Q: What does rMS-RPBEl give for Zr5VN6 (space group P-3m1, #164) (remark: not the ground state; doubtful)?
A: The energy of formation is -1.5 eV per atom.